Computed values

formula & symmetry & case & theory & remark & formation energy E$_{f}$ [eV] \\
\hline
Ga$_{2}$PAs & P$\bar{4}$m2, no. 115 & neutral P vacancy (VP), 32-atom cell, from the pure elements & rSCAN & doubtful: it includes the strain energy of another functional's geometry & 3.80 \\
TaWMo & I4mm, no. 107 & neutral Mo-on-Ta antisite defect (MoTa), 27-atom cell, from the pure elements & PET-OMat-S (machine-learned potential) & - & 0.34 \\
Hf$_{6}$FeGa$_{2}$ & P$\bar{6}$2m, no. 189 & neutral Ga vacancy (VGa), 27-atom cell, from the pure elements & AM05 & doubtful: it includes the strain energy of another functional's geometry & 3.39 \\
rhombohedral Sb$_{2}$Se$_{3}$ & - & neutral Se vacancy (VSe) (3-fold site), 35-atom cell, Se-rich & PET-OMAD-S+D3(BJ) (machine-learned potential) & - & 1.51 \\